Computed values

Within PBEsol, the silver aluminum selenide(101) surface (P42/m) (film 17.2 angstroms in thickness) is found to have a CBM depth below vacuum of 3.61 eV.

The (100) surface of TiSiO4 (P-421m) (4.4 Å film) was studied in TM, where its CBM depth below vacuum equals 4.64 eV.

Within LDA, a sheet of VSe2H (R3m) (1 layer) is found to have a CBM depth below vacuum of 4.56 eV.

Within r2SCAN, the (100) surface of BaMgBiF (P4/nmm) (13.9 Å film) is found to have a CBM depth below vacuum of 2.13 eV.

Within rVV10, a two-dimensional (2D) nanosheet of lithium hafnium chloride (R-3) (2L) is found to have a CBM depth below vacuum of 4.07 eV.

Within WC, the (11-20) surface of MgZn2N2 (P-3m1) (8.3 Å film) is found to have a CBM depth below vacuum of 4.35 eV.

The (110) surface of Rb2Ni3S4 (Fmmm) (5.0 Å film) was studied in HISS, where its CBM depth below vacuum equals 2.33 eV.

The Bi_{Se} defect (site 2 of 4) in a sheet of Mo2 Se4 Te2 W1 (1 in every 12 substituted) was studied in HSE12 (remark: doubtful), where its CBM depth below vacuum equals 4.93 eV.

The Te_{Se} defect (site 1 of 2) in a sheet of I2 Se2 Zr1 (1 in every 12 substituted) was studied in r2SCAN (remark: doubtful), where its CBM depth below vacuum equals 4.44 eV.

Within HSE06, the Al2 Ga1 In1 P4(100) surface (I-42m) (film 8.4 angstroms in thickness) is found to have a CBM depth below vacuum of 4.05 eV.

The (11-20) surface of CdHg3Se2Te2 (R3m) (11.2 Å film) was studied in BEEF-vdW, where its CBM depth below vacuum equals 4.82 eV.

the Ge2 N4 Si1(010) surface (P21/m) (film 7.6 angstroms in thickness) was studied in PBEsol, where its CBM depth below vacuum equals 5.00 eV.

Within mBEEF, the ordered Hg0.5Zn0.5Te(100) surface (Pmn21) (film 4.4 angstroms in thickness) is found to have a CBM depth below vacuum of 3.71 eV.

The (010) surface of Y3Sc2AlN6 (C2/m) (14.7 Å film) was studied in HSE06, where its CBM depth below vacuum equals 1.90 eV.

The (110) surface of V2AuS4 (Imm2) (12.3 Å film) was studied in HSE12s, where its CBM depth below vacuum equals 4.75 eV.

Within HSE03, the Be1 Te2 Zn1(010) surface (Pmc21) (film 14.3 angstroms in thickness) is found to have a CBM depth below vacuum of 3.02 eV.

Within r2SCAN, the β-Sr2GeN2(110) surface (film 7.3 angstroms in thickness) is found to have a CBM depth below vacuum of 1.89 eV.

Within HSE06, the (101) surface of HgS (P42/mnm) (14.4 Å film) is found to have a CBM depth below vacuum of 3.52 eV.

Within PBEsol+D3(BJ), the (001) surface of beta-CsBiS2 (P21/c) (10.8 Å film) is found to have a CBM depth below vacuum of 2.45 eV.

the Bi1 Cl6 Cs1 Mn1(11-20) surface (P312) (film 13.7 angstroms in thickness) was studied in HSE06, where its CBM depth below vacuum equals 3.15 eV.

The (11-20) surface of BeCdHgS3 (P3m1) (7.8 Å film) was studied in r2SCAN, where its CBM depth below vacuum equals 4.14 eV.

the F6 Rh1 Sr1(11-20) surface (R-3m) (film 7.2 angstroms in thickness) was studied in r2SCAN+D3(BJ), where its CBM depth below vacuum equals 7.22 eV.

the Bi1 Sb1 Sc2(010) surface (Pbcm) (film 3.6 angstroms in thickness) was studied in sX-LDA (remark: doubtful: this k-mesh is coarse for a metal), where its CBM depth below vacuum equals 4.78 eV.

Within SOGGA, the Bi1 Ga1 Se3(010) surface (P21/m) (film 11.7 angstroms in thickness) is found to have a CBM depth below vacuum of 4.15 eV.